Formula	Symmetry	Case	Method	Remark	Lattice thermal conductivity at 300 K with defect scattering from the mass difference only [W m-1 K-1]
4H-SiC	P63mc	Ta on Si's site, 4H polytype, quasi-cubic (k) Si site, charge +1, no free-carrier scattering, 1e20 defects/cm³, averaged over directions	PBEsol (partly with r2SCAN force constants) + T-matrix and Boltzmann transport	the same calculation in r2SCAN missed its lab check on dopants that give free carriers; from a small supercell, whose images affect the defect strongly	136